Computed values

r2SCAN+rVV10 predicts that carbon disulphide (CS2) in Cmce, No. 64 has a density of states effective mass for electrons of 2.6 m_e, a conduction-band effective DOS at 300 K of 1e+20 per cm³, a splitting between the lowest and second-lowest conduction bands of 0.11 eV, a valence-band hole effective mass of 1.7 m_e, a hole DOS effective mass of 4.1 m_e and an effective density of states in the valence band at 300 K of 2e+20 per cm³.

DFT-r2SCAN gives Y4ScIn5 in P4/mmm, No. 123 an ε″ (interband, 0.5 eV) of 24, an ε″ (interband, 0.75 eV) of 32, an ε″ (interband, 1 eV) of 38, an ε″ (interband, 1.25 eV) of 38, an ε″ (interband, 1.5 eV) of 32 and an ε″ (interband, 2 eV) of 25.

DFT-r2SCAN gives ScAgAu2 in Pmmn an average Bader volume per Sc atom of 10.5 Å³, an average Bader volume per Ag atom of 17.4 Å³ and an average Bader volume per Au atom of 22.1 Å³.

DFT-r2SCAN predicts that HfTi4N4 in I4/m, No. 87 has a Hf-5d N(E_F) per eV per Hf atom of 0.66, a Ti-3d N(E_F) per eV per Ti atom of 0.77 and a N-2p N(E_F) per eV per N atom of 0.11.

DFT-r2SCAN gives Zr3Ni2Zn9 in Immm a Zr-4d N(E_F) per eV per Zr atom of 1.24, a Ni-3d N(E_F) per eV per Ni atom of 0.55 and a Zn-3d N(E_F) per eV per Zn atom of 0.014.

r2SCAN + spin-orbit coupling gives CsInAl2Cl8 in R-3, No. 148 a hole-band spin splitting of 0.00 meV, an α (VB spin splitting) of 0.00 eV Å, a conduction-band spin splitting of 0.00 meV and a SOC-induced spin-splitting parameter α (conduction band) of 0.00 eV Å.

r2SCAN+rVV10 predicts that TiAsSe4 in C2/m, No. 12 has a formation energy of -0.64 eV per atom.

DFT-r2SCAN predicts that BaNi6P2 in P4/mmm, No. 123 has a formation energy of -0.46 eV per atom.